Formula	Symmetry	Method	Remark	Formation energy per atom [eV/atom]
BaVFeO4	Cm	PBE+U	-	-2.4
Sr2TiSnO6	C2/m	DFT (LDA)	-	-3.2
hexagonal ordered NbSe0.5S0.5	P-6m2	DFT (PBE)	-	-0.8
hexagonal NbW3S8	P-6m2	DFT (LDA)	doubtful: it includes the strain energy of another functional's geometry	-1.1